## LaTaN2O [#69], Si-on-N substitution (6-fold site), 1 out of 12
PET-OMat-S (machine-learned potential) results
substitution energy: 5.6 eV

## NbW3Te8 [Pm], V substituting for Nb, 1 in 4
MACE-MPA-0 (machine-learned potential) results
remark: doubtful: it includes the strain energy of another functional's geometry
substitution energy: 0.5 eV

## Nb4As3P [Cm], C substituting for P, 1 in 6
DFT (PBEsol) results
substitution energy: 2.8 eV

## HgZnS2 [P3m1], Ag substituting for Hg (site 3 of 3), 1 in 9
PET-OMat-S+D3(BJ) (machine-learned potential) results
substitution energy: 0.6 eV

## cubic CoGe, As-on-Ge substitution, 1 out of 16
DFT (PBEsol) results
substitution energy: 0.3 eV

## AuGaAl [#119], Li-on-Ga substitution, +4.5% biaxial strain in the (001) plane, 1/8 doping
DFT-LDA results
remark: doubtful: it includes the strain energy of another functional's geometry
substitution energy: -0.3 eV

## InGaAl2O6 [Cm], Ge substituting for Al (6-fold site), 1 in 6
DFT (PBEsol) results
substitution energy: 4.8 eV

## CoNi3Si8 [#65], Mn-on-Ni substitution (site 1 of 2), 1 out of 6
DFT (PBEsol) results
substitution energy: 0.3 eV

## ordered Ga0.25Al0.75N [#156], Si-on-Ga substitution, 1 out of 4
DFT-LDA results
remark: doubtful: it includes the strain energy of another functional's geometry
substitution energy: 0.8 eV

## Al, Si on a lattice site, 1 out of 27
MACE-MPA-0 (machine-learned potential) results
substitution energy: 0.4 eV

## TiSnSe4 [#156], vanadium-on-Ti substitution, 1 out of 4
MACE-MPA-0+D3(BJ) (machine-learned potential) results
substitution energy: 1.5 eV

## Co3PdSi4 [R3], Al substituting for Co, 1 in 12
PET-OMat-S (machine-learned potential) results
substitution energy: 2.6 eV

## Ti4C3N [#166], Cl-on-N substitution, 1 out of 4
DFT-LDA results
remark: doubtful: it includes the strain energy of another functional's geometry
substitution energy: 3.9 eV

## Nb2CN [#6], O-on-C substitution (site 1 of 3), 1 out of 6
DFT (PBEsol) results
substitution energy: -2.8 eV

## Sr2TiSnO6 [#87], Ag-on-Sr substitution, 1 out of 8
DFT (PBE) results
substitution energy: 7.5 eV

## LaPt5 [#191], Ba-on-La substitution, 1 out of 6
DFT (PBE) results
remark: doubtful: it includes the strain energy of another functional's geometry
substitution energy: 1.5 eV

## Ga3PAs2 [#8], S-on-As substitution (site 1 of 4), 1 out of 8
DFT (PBEsol) results
substitution energy: 0.3 eV

## ilmenite-type LiNbO3 [#148], N-on-O substitution, 1 out of 24
DFT (PBEsol) results
substitution energy: 5.4 eV

## Heusler TiRu2Al [Fm-3m], Zn substituting for Al, 1 in 8
DFT-LDA results
substitution energy: 1.7 eV

## ordered AgGaTe0.5Se1.5 [#42], Pb-on-Ga substitution, 1 out of 8
r2SCAN meta-GGA results
substitution energy: 1.0 eV

## W2MoS4Se2, Sb-on-Se substitution (next to 2 Mo and 1 W) in a sheet, 1 out of 6
MACE-MPA-0 (machine-learned potential) results
substitution energy: 1.6 eV

## ordered Ge1.5Si1.5N4 [#146], C-on-N substitution (next to 3 Si), 1 out of 16
DFT (PBEsol) results
substitution energy: 2.9 eV

## In2GaAs3 [#156], Sb-on-As substitution (site 2 of 6), 1 out of 18
DFT (PBE) results
remark: doubtful: it includes the strain energy of another functional's geometry
substitution energy: 0.4 eV

## D03 Fe3Al, In-on-Al substitution, 1 out of 8
DFT (PBE) results
substitution energy: 1.8 eV

## ordered Si0.5Ge2.5N4 [#9], S-on-N substitution (site 6 of 8), 1 out of 16
r2SCAN meta-GGA results
remark: doubtful: the cell isn't fully relaxed
substitution energy: 2.8 eV

## ScIn2Al3N6 [P3m1], Sn substituting for In (site 1 of 2), 1 in 6
DFT (PBEsol) results
substitution energy: 0.4 eV

## coesite (SiO2), Ga-on-Si substitution (site 2 of 2), 1 out of 8
DFT (PBEsol) results
substitution energy: 5.6 eV

## ordered AlP0.2As0.8 [#160], Cd-on-Al substitution (site 1 of 5), 1 out of 15
DFT (PBE) results
remark: doubtful: it includes the strain energy of another functional's geometry
substitution energy: 1.6 eV

## MoVS4 [#187], Fe-on-vanadium substitution, 1 out of 4
DFT-LDA results
remark: doubtful: it includes the strain energy of another functional's geometry
substitution energy: 1.1 eV

## Sn2SiGe3 [#156], Al-on-Sn substitution (next to 4 Sn), 1 out of 12
DFT (PBE) results
substitution energy: -0.3 eV

## beta-BiI, Te-on-I substitution (site 2 of 2), 1 out of 12
r2SCAN+D3(BJ) results
substitution energy: 1.2 eV

## NaCl-type SnSb, In-on-Sb substitution, 1 out of 16
DFT (PBEsol) results
substitution energy: 0.2 eV